Simulation summary

AgLiF$_{4}$ (001) surface in P2$_{1}$/c, #14, 4.0 Å film by PBE+D3(BJ) -> electron affinity 6.77 eV
MoW$_{2}$S$_{6}$, isolated sheet by GGA-PBEsol -> electron affinity 3.97 eV
Hg$_{2}$CdS$_{3}$ (11-20) surface in P3m1, #156, 8.3 Å film by TPSS -> electron affinity 4.52 eV
AgInS$_{2}$ (silver indium sulfide) in P3m1, #156, (11-20) surface plane, 6.1 Å film by LDA -> electron affinity 4.87 eV
rutile-type silica (100) surface, 8.4 Å film by RPBE+D3 -> electron affinity 3.86 eV [experiment: SiO2 (amorphous): electron affinity 0.9 eV (300 K, approximate)]
α-tin monoxide, isolated sheet, 2 layers by r2SCAN+rVV10 -> electron affinity 3.55 eV [experiment: SnO (P4/nmm): electron affinity 3.8 eV (printed film about 4 nm thick, UPS)]
Bi$_{2}$Te$_{3}$ (bismuth telluride) in R-3m, #166, isolated sheet, 3 layers by PBE0@PBE -> electron affinity 4.09 eV [experiment: Bi2Te3 (R-3m): electron affinity 5.2 eV]
ZrO$_{2}$ (zirconia), film with its surfaces parallel to the (010) planes, about 8 Å thick, with Sn for the outermost Zr by LDA -> electron affinity 4.43 eV
GaAl$_{2}$Li$_{3}$O$_{6}$ (10-10) surface in P31m, #157, 13.9 Å film by GGA-PBE -> electron affinity 4.06 eV
ordered Mg$_{0.5}$Zn$_{0.5}$O (11-20) surface in R3m, #160, 8.2 Å film by HSEsol -> electron affinity 3.33 eV
chalcopyrite-type zinc silicon phosphide (110) surface, 3.8 Å film by HSE06@PBE -> electron affinity 4.04 eV
TiSiC$_{2}$ (11-20) surface in P3m1, #156, 9.7 Å film by LDA -> electron affinity 3.65 eV
GeSb2Se2Te2, neutral Te vacancy (3-fold site) in a sheet, 28-atom cell by GGA-PBE (remark: doubtful) -> electron affinity 4.17 eV
Hf$_{2}$PS$_{2}$Cl in Pm, #6, isolated sheet, 2 layers by HSE06@PBE (remark: doubtful) -> electron affinity 4.88 eV
In2SeS in Pm, sheet, 2 layers by HSE06@PBE -> electron affinity 4.34 eV
rutile titanium dioxide (100) surface in P4$_{2}$/mnm, #136, 4.6 Å film by LDA -> electron affinity 4.84 eV [experiment: TiO2 (rutile, P42/mnm): electron affinity 4 eV (single crystal, vacuum-reduced n-type, derived using Au work function 4.9 eV, Au Schottky barrier height)]
Sc$_{3}$BiSe$_{2}$Te$_{2}$S$_{2}$, isolated sheet by revTPSS (remark: doubtful) -> electron affinity 4.99 eV
ordered AlP$_{0.5}$As$_{0.5}$ (11-20) surface in R3m, #160, 3.9 Å film by r²SCAN -> electron affinity 3.69 eV
CrPS$_{4}$ (chromium thiophosphate) in C2/m, #12, isolated sheet, 1 layer by HSE03 (remark: doubtful: the run may have ended in a false, metastable or unconverged electronic or spin state) -> electron affinity 4.53 eV
InAl$_{5}$As$_{6}$ (010) surface in Cm, #8, 6.1 Å film by r²SCAN -> electron affinity 5.02 eV
ordered Ga$_{0.2}$Al$_{0.8}$As (010) surface in Cm, #8, 8.0 Å film by PBEsol+D3(BJ) -> electron affinity 4.22 eV
InTe (indium monotelluride) in R3m, #160, isolated sheet, 1 layer by PBE0@PBE -> electron affinity 3.29 eV
CuNaSe (100) surface in P4/nmm, #129, 10.1 Å film by r²SCAN -> electron affinity 3.08 eV
MoSTe in R3m, sheet, 2 layers by r²SCAN (remark: doubtful) -> electron affinity 6.01 eV